Simulation summary

[RPBE//rev-vdW-DF2] reaction MoO2(CH3C(O)CHC(CH2)O)(acac)* → MoO2(acac)* + CH3C(O)CHC(CH2)O* on Mo(111), acac: acetylacetonate: barrier height from the adsorbed reactant to the transition state = 0.38 eV